amorphous InGaZnO4 (a-InGaZnO4), O atom (bonded to 1 In and 2 Zn; 3.58 Å from the defect) at an O vacancy (charge 0; the missing O was bonded to 2 Ga and 2 Zn; nearest metals Ga at 1.4 Å, Zn at 1.6 Å, Zn at 2.3 Å, Ga at 2.4 Å and Zn at 3.5 Å) by LAK on r2SCAN geometries (remark: such values missed their lab check; a learned potential made the glass) → C_Q(¹⁷O) 4.29 MHz